Computed values

Crystal	Case	Functional	Remark	Result
CH3OH adsorbed on Mo(321) precovered with 10.8 F per nm²	1.11 nm² cell	rev-vdW-DF2	this method missed its lab check on clean surfaces	adsorption energy E_ads (negative = bound) -0.64 eV; change in adsorbate binding energy from the clean surface (positive = weakened, negative = strengthened) 0.40 eV
subsurface interstitial N under the Al-terminated γ-TiAl(110) surface	indices of the four-atom cell, the most weakly bound atom of an adsorbed layer of 4.4 N atoms/nm² (3 per cell), with the others left on the surface, most stable site 2.15 to 5 Å deep	rev-vdW-DF2	-	N vibrational frequency (lowest of three modes, frozen lattice) 419 cm^-1; vibrational wavenumber of N in the frozen host (intermediate mode of three) 524 cm^-1; highest of three vibrational eigenfrequencies with only the N atom free to move 601 cm^-1